| Compound | Case | Method | Remark | Activation energy of non-dissociative desorption at 250 °C (Arrhenius) [eV] | log10 of the rate constant for non-dissociative desorption in s⁻¹ at 150 °C | log10 of the rate constant for non-dissociative desorption in s⁻¹ at 250 °C | log10 of the rate constant for non-dissociative desorption in s⁻¹ at 350 °C | log10 of the rate constant for non-dissociative desorption in s⁻¹ at 450 °C |
|---|---|---|---|---|---|---|---|---|
| methylated amorphous SiO₂ as a model for SiOCH, with 2.8 Si–CH₃ nm⁻² and 1.4 OH nm⁻² | methoxo(methyl)bis(methylcyclopentadienyl)hafnium adsorbed, supercell area of 1.45 nm² | transition-state theory on optB88-vdW//r2SCAN+rVV10 | not checked against measurements; one patch of a glass that a learned potential made; the slab may have a lower form | 1.22 | 5.9 | 8.7 | 10.5 | 11.9 |